First-principles data

monoclinic Zr8Hg5C6 (space group P2/m)
functional: r2SCAN
magnetic moment: 0.00 μ_B/atom

cubic Pb7BiTe8 (space group Fm-3m)
functional: r2SCAN
atomic volume: 34.8 Å³ per atom

Rb2Si4O9 (space group P63/m), (10-10) surface
functional: r2SCAN
surface energy σ: 1.10 J/m2

triclinic GdAg7CdSn3Te4Se8 (space group P1)
functional: r2SCAN
enthalpy of formation: -0.42 eV/atom